Calculated properties

DFT-LDA run on AgCu2Sn in Pm, +1.6% uniaxial strain along [010] finished: longest Cu bond length in the first coordination shell = 3.060 Å, average strain perpendicular to the loading direction = -0.714 %
DFT (PBE) run on Ni2Cu3 in C2/m, +1% biaxial strain in the (001) plane finished: longest Cu bond length in the first coordination shell = 2.565 Å, relative change in the (001) interplanar spacing = -1.067 %
DFT (PBE) run on Cu2InGaO4 in Pmma finished: longest Cu bond length in the first coordination shell = 1.865 Å
DFT (PBEsol) run on MnCu3 in Cmmm (remark: not the ground state) finished: longest Cu bond length in the first coordination shell = 2.585 Å
DFT (PBEsol) run on CuCrHfSe4 in P2/m, under uniaxial strain of -1% in the [001] direction finished: longest Cu bond length in the first coordination shell = 2.633 Å, average strain perpendicular to the loading direction = 0.265 %
DFT (PBE) run on KCu2NbSe4 in Ama2, pressure: 2 GPa finished: longest Cu bond length in the first coordination shell = 2.433 Å, volumetric strain = -7.740 %
r2SCAN meta-GGA run on Ag2Cu3Al3 in C2/m, pressure: 6 GPa finished: longest Cu bond length in the first coordination shell = 3.201 Å, volumetric strain = -4.332 %
DFT (PBE) run on InCu7O4 in P2/m, (100) biaxial strain, ε = -1.5% finished: longest Cu bond length in the first coordination shell = 1.886 Å, relative change in the (100) interplanar spacing = 2.572 %
DFT (PBEsol) run on CuGaCl4 in Cmmm, pressure: 2 GPa finished: longest Cu bond length in the first coordination shell = 2.356 Å, volumetric strain = -5.642 %
r2SCAN meta-GGA run on TiCu in Amm2 finished: longest Cu bond length in the first coordination shell = 2.850 Å
r2SCAN meta-GGA run on CuZr in Cmcm, -1.5% biaxial strain in the (100) plane finished: longest Cu bond length in the first coordination shell = 3.301 Å, relative change in the (100) interplanar spacing = 1.997 %